Simulation summary

formula & space group & functional & result \\
\hline
Na2CuP2O7 & C2/c & r²SCAN+U & magnitude of the Cu quadrupole coupling constant 55.6 MHz; highest-frequency Cu NQR line 27.9 MHz; electric field gradient (EFG) Vzz at phosphorus nuclei 5.25 ×10²¹ V/m²; phosphorus electric field gradient (EFG) asymmetry parameter 0.61 \\
BaCuZnGe2 & I-4m2 & DFT-r2SCAN & magnitude of the Cu quadrupole coupling constant 5.26 MHz; highest-frequency Cu NQR line 2.63 MHz; electric field gradient (EFG) Vzz at zinc nuclei -1.70 ×10²¹ V/m²; zinc electric field gradient (EFG) asymmetry parameter 0.00; magnitude of the Zn quadrupole coupling constant 5.03 MHz; highest-frequency Zn NQR line 1.51 MHz \\
Mg2RuSn & P63/mmc & DFT-r2SCAN & magnitude of the Ru quadrupole coupling constant 11.2 MHz; highest-frequency Ru NQR line 3.35 MHz; electric field gradient (EFG) Vzz at tin nuclei 29.1 ×10²¹ V/m²; tin electric field gradient (EFG) asymmetry parameter 0.00 \\
SrAu2(SO4)4 & C2/m & DFT-r2SCAN & magnitude of the S quadrupole coupling constant 7.86 MHz; highest-frequency S NQR line 4.31 MHz \\
ZrNbNiP & P21/m & DFT-r2SCAN & magnitude of the Nb quadrupole coupling constant 25.9 MHz; highest-frequency Nb NQR line 4.31 MHz; electric field gradient (EFG) Vzz at nickel nuclei 0.79 ×10²¹ V/m²; nickel electric field gradient (EFG) asymmetry parameter 0.86; magnitude of the Ni quadrupole coupling constant 3.10 MHz; highest-frequency Ni NQR line 1.73 MHz \\
Er6MnBi2 & P-62m & r²SCAN+rVV10 & magnitude of the Bi quadrupole coupling constant 12.8 MHz; highest-frequency Bi NQR line 2.13 MHz \\
C17H13NO & P-1 & r²SCAN+rVV10 & magnitude of the N quadrupole coupling constant 4.64 MHz; highest-frequency N NQR line 3.70 MHz \\
SrAu2GaSn & P4/nmm & DFT-r2SCAN & magnitude of the Ga quadrupole coupling constant 10.4 MHz; highest-frequency Ga NQR line 5.20 MHz; electric field gradient (EFG) Vzz at tin nuclei -13.9 ×10²¹ V/m²; tin electric field gradient (EFG) asymmetry parameter 0.00 \\
Ca(BH4)2 & P42/m & DFT-r2SCAN & magnitude of the B quadrupole coupling constant 0.147 MHz; highest-frequency B NQR line 0.074 MHz \\
Ba2CrNpO6 & Fm-3m & r²SCAN+U & magnitude of the Cr quadrupole coupling constant 0.462 MHz; highest-frequency Cr NQR line 0.231 MHz; electric field gradient (EFG) Vzz at oxygen nuclei 3.46 ×10²¹ V/m²; oxygen electric field gradient (EFG) asymmetry parameter 0.27; magnitude of the O quadrupole coupling constant 2.14 MHz; highest-frequency O NQR line 0.634 MHz \\
Ti4MoBi & C2/m & DFT-r2SCAN & magnitude of the Bi quadrupole coupling constant 181 MHz; highest-frequency Bi NQR line 29.5 MHz \\
NaCeCuTe3 & Cmcm & r²SCAN+rVV10 & magnitude of the Cu quadrupole coupling constant 1.64 MHz; highest-frequency Cu NQR line 0.857 MHz \\
Pd6GaGe & I-42m & DFT-r2SCAN & magnitude of the Ge quadrupole coupling constant 28.4 MHz; highest-frequency Ge NQR line 4.74 MHz \\
BaZn2GaP & I4mm & DFT-r2SCAN & magnitude of the Zn quadrupole coupling constant 11.7 MHz; highest-frequency Zn NQR line 3.19 MHz; electric field gradient (EFG) Vzz at gallium nuclei 5.50 ×10²¹ V/m²; gallium electric field gradient (EFG) asymmetry parameter 0.00; magnitude of the Ga quadrupole coupling constant 22.7 MHz; highest-frequency Ga NQR line 11.4 MHz \\
La2CoPdO6 & P21/c & r²SCAN+U & magnitude of the Co quadrupole coupling constant 88.3 MHz; highest-frequency Co NQR line 18.8 MHz \\
SrScGa2 & P4/mmm & DFT-r2SCAN & magnitude of the Sc quadrupole coupling constant 18.6 MHz; highest-frequency Sc NQR line 3.98 MHz; electric field gradient (EFG) Vzz at gallium nuclei -0.28 ×10²¹ V/m²; gallium electric field gradient (EFG) asymmetry parameter 0.00; magnitude of the Ga quadrupole coupling constant 1.17 MHz; highest-frequency Ga NQR line 0.583 MHz \\
NaGaTa(PO4)3 & R3c & DFT-r2SCAN & magnitude of the Ga quadrupole coupling constant 0.840 MHz; highest-frequency Ga NQR line 0.420 MHz; electric field gradient (EFG) Vzz at tantalum nuclei -1.75 ×10²¹ V/m²; tantalum electric field gradient (EFG) asymmetry parameter 0.00; magnitude of the Ta quadrupole coupling constant 134 MHz; highest-frequency Ta NQR line 28.8 MHz \\
Mg2CuAu5 & Pbam & DFT-r2SCAN & magnitude of the Cu quadrupole coupling constant 8.78 MHz; highest-frequency Cu NQR line 4.43 MHz \\
La2RuZn & Amm2 & DFT-r2SCAN & magnitude of the Zn quadrupole coupling constant 17.1 MHz; highest-frequency Zn NQR line 4.65 MHz \\
Mg2SbH & P21/m & DFT-r2SCAN & magnitude of the H quadrupole coupling constant 0.059 MHz; highest-frequency H NQR line 0.047 MHz \\
ScGaMoO6 & P42nm & DFT-r2SCAN & magnitude of the Ga quadrupole coupling constant 10.1 MHz; highest-frequency Ga NQR line 5.32 MHz; electric field gradient (EFG) Vzz at molybdenum nuclei -3.73 ×10²¹ V/m²; molybdenum electric field gradient (EFG) asymmetry parameter 0.18; magnitude of the Mo quadrupole coupling constant 1.98 MHz; highest-frequency Mo NQR line 0.591 MHz \\
CaCu3Mn2Ru2O12 & C2/m & r²SCAN+U & magnitude of the Mn quadrupole coupling constant 21.7 MHz; highest-frequency Mn NQR line 6.07 MHz; electric field gradient (EFG) Vzz at ruthenium nuclei -4.08 ×10²¹ V/m²; ruthenium electric field gradient (EFG) asymmetry parameter 0.76; magnitude of the Ru quadrupole coupling constant 45.4 MHz; highest-frequency Ru NQR line 12.5 MHz \\
PdSbTe & P21/c & r²SCAN+rVV10 & magnitude of the Sb quadrupole coupling constant 283 MHz; highest-frequency Sb NQR line 83.9 MHz; electric field gradient (EFG) Vzz at tellurium nuclei -14.0 ×10²¹ V/m²; tellurium electric field gradient (EFG) asymmetry parameter 0.73 \\
LaRh6GeAs3 & P-6m2 & DFT-r2SCAN & magnitude of the Ge quadrupole coupling constant 2.76 MHz; highest-frequency Ge NQR line 0.461 MHz; electric field gradient (EFG) Vzz at arsenic nuclei 4.91 ×10²¹ V/m²; arsenic electric field gradient (EFG) asymmetry parameter 0.59; magnitude of the As quadrupole coupling constant 36.9 MHz; highest-frequency As NQR line 19.5 MHz \\